First-principles data

amorphous-phase InGaZnO$_{4}$, O atom (bonded to 2 Ga and 1 Zn; 2.68 Å from the defect) at interstitial H (charge -1; as a hydroxyl; nearest metals Ga at 2.3 Å, Ga at 2.4 Å, Ga at 2.7 Å, Zn at 2.7 Å and Zn at 2.7 Å) by DFT (r2SCAN) (remark: not checked against measurements; a learned potential made the glass; the structure isn't a minimum in HSE06; it may ionize in a larger cell; metals trap two of the electrons, and in HSE06 such forms are almost never as stable as charge +1; includes a lasting rearrangement of the glass; without the cell's charged background, about 0.2 eV higher per unit of positive charge; with the core hole its sign may differ) → initial-state O 1s core-level binding energy shift relative to the O average in the defect-free film 0.18 eV, initial-state O 1s core-level binding energy shift relative to the same atom in the defect-free structure 0.19 eV